First-principles data

crystal; symmetry; case; theory; remark; result
GaK; Pnma; neutral point defect Heᵢ, Ga-rich environment, 32 atoms per supercell; r2SCAN+D3(BJ); -; defect formation energy 0.27 eV
NbPd5; C2/m; Pt substituting for Pd (site 2 of 3), 3.33% Pt; r2SCAN meta-GGA; -; average DOS within approximately ±0.4 eV of the Fermi level 0.739 states/eV per atom
Sn₂Ag₂Mg₂Sr; R-3m; -; DFT (PBEsol); without LO-TO splitting; top zone-centre optical mode 242 cm⁻¹
ZnP2; Pna21; (100) surface, 18.4 Å film; DFT (PBEsol); -; electron affinity χ 3.72 eV
IrTa; Pmma; point defect Mo_Ta (site 2 of 2), 1/12 substitution; rev-vdW-DF2; -; average DOS within approximately ±0.4 eV of the Fermi level 0.743 states/eV per atom
NiAlMoW₅; Pmm2; -; EAM (force field); -; "transverse sound velocity vt of the polycrystalline aggregate 2.837 km/s; Debye temperature from elastic wave velocities 374.1 K"
RuSb; Pnma; (010) surface, 5.7 Å film; HSE06 hybrid DFT; -; vacuum work function 4.59 eV
ditungsten trinitride; P6₃/mmc; point defect B_N (3-fold site), 1/24 substitution; DFT-LDA; -; average DOS within approximately ±0.4 eV of the Fermi level 0.250 states/eV per atom
HfRh3B; Pm-3m; neutral Rh vacancy, 35-atom cell; r2SCAN meta-GGA; -; "average outward movement of the atoms coordinating the defect site -1.175 Å; largest displacement magnitude among host-lattice atoms 1.175 Å"
Ba2SrCaP2O; Immm; -; DFT (PBEsol); -; mean atomic volume 26.3 Å^3/atom
2H-niobium disulfide; P6₃/mmc; point defect Si_S, 1/16 substitution; HSE06 hybrid DFT; doubtful: it includes the strain energy of another functional's geometry; energy of substitution 1.54 eV
CdAs2; I4122; Fe substituting for As, 1 in 16; mBJ; -; "total magnetic moment per cell 3 μ_B; maximum site-projected spin moment 2.827 μ_B"
PdMoHf₂; Fm-3m; -; PET-MAD-S 1.6 (machine-learned potential); -; "vL (polycrystal) 4.535 km/s; transverse sound velocity vt of the polycrystalline aggregate 2.573 km/s; Debye temperature from elastic wave velocities 325.7 K"
CuNiF₆ (11-20); R-3; slab thickness = 7.3 Å; vdW-DF-cx; doubtful; maximum site-projected spin moment 1.695 μ_B
InNb₂Hf₂; I4/mmm; point defect Sn_In, 1/5 substitution; HSE06 hybrid DFT; -; average DOS within approximately ±0.4 eV of the Fermi level 0.706 states/eV per atom
lithium aluminum selenide (1 1 0); I-42d; slab thickness = 8.3 Å; r2SCAN meta-GGA; -; γ_surf 0.54 J m-2
Sr4GeSeI2; P2/m; neutral I vacancy (site 2 of 2), 32-atom cell; AM05; doubtful: a missing or small moment may come from starting with too little spin, or none; "total magnetic moment per cell 0.000 μ_B; maximum site-projected spin moment 0.000 μ_B"
Ru₃Mo; P6₃/mmc; -; MS0; -; average DOS within approximately ±0.4 eV of the Fermi level 0.938 states/eV per atom
Rb₂AsH; Cmcm; -; r2SCAN meta-GGA; -; "calculated width of the largest electronic gap close to EF 1.214 eV; calculated HOMO-LUMO energy gap ΔEHL 1.214 eV"
InCuAgPd₂ (11-20); R3m; slab thickness = 7.2 Å; N12; -; vacuum work function 4.01 eV
SrWGaO5; C2/c; -; PET-MAD-S 1.6 (machine-learned potential); without LO-TO splitting; top zone-centre optical mode 793 cm⁻¹
GaAuCa₂ (0 1 0); Amm2; slab thickness = 8.2 Å; TM; -; calculated energy gap 0.00 eV
CaMo2O6; C2/m; -; r2SCAN meta-GGA; -; "theoretical density 3.929 g/cm^3; average nearest-neighbor distance 1.881 Å; lattice constant a 10.46 Å; unit-cell parameter b 3.874 Å; cell length c 7.138 Å; lattice angle β of the conventional cell 106.6 °"
Fe₃Cr₃GeAs₂; P31m; point defect Mn_Fe, 1/9 substitution; DFT (PBEsol); doubtful; energy of substitution 0.12 eV